r²SCAN gives the (10-10) surface plane of BaTiBi3 in P63/mmc (film 19.5 angstroms in thickness) a work function of 3.66 eV. r²SCAN predicts that a neutral Pt vacancy (next to 4 Au and 8 Pt) in Pt4NiAu in P4/mmm (24-atom cell) has a DOS within ~0.4 eV of EF of 0.878 states/eV per atom, a spin polarization around the Fermi energy of -20.76 %, a total spin moment per cell of 7.71 μB and a largest single-site spin moment (m_max) of 1.132 μB. r²SCAN gives the (101) surface plane of Zr5Al3 in I4/mcm (film 4.8 angstroms in thickness) a specific surface energy of 1.71 J/m^2. PET-OMat-S+D3(BJ) (machine-learned potential) gives the (10-11) surface of SrMg2H6 in P-31m (10.0 Å film) a specific surface energy of 0.57 J/m^2.